Simulation summary

GFN1-xTB (tight binding) run on BP (boron phosphide) (space group #194) finished: shear modulus (VRH average) = 39.00 GPa, polycrystalline Young's modulus (Hill) = 100.0 GPa, second-order elastic constant C11 = 414.5 GPa, second-order elastic constant C12 = 159.7 GPa, second-order elastic constant C13 = 2.51 GPa [expt.: BP (F-43m): shear modulus 136 GPa, Young's modulus 324 GPa]
SevenNet-0 (machine-learned potential) run on Cd2BiBr (space group P3m1) finished: shear modulus (VRH average) = 7.16 GPa, polycrystalline Young's modulus (Hill) = 20.06 GPa, second-order elastic constant C11 = 45.11 GPa, second-order elastic constant C12 = 35.61 GPa, second-order elastic constant C13 = 24.39 GPa, second-order elastic constant C33 = 46.94 GPa